Simulation summary

With r²SCAN, we obtain for COTi$_3$ (space group C2/c, No. 15) a bulk modulus of 187 GPa.